Simulation summary

a (111)-oriented BaTiO3/BaSnO3 perovskite superlattice (2 and 2 cation planes in turn, stress-free, space group R-3m, pseudocubic axes a ≤ b ≤ c) was studied in PBEsol on r²SCAN+rVV10 geometries (remark: not checked against measurements; its symmetry isn't settled), where its mean Born effective charge of Sn along a equals 4.90 e, its mean Born effective charge of Sn along b equals 4.90 e, its mean Born effective charge of Sn along c equals 4.90 e, its mean Born effective charge of O along a equals -2.83 e, its mean Born effective charge of O along b equals -2.83 e and its mean Born effective charge of O along c equals -2.83 e.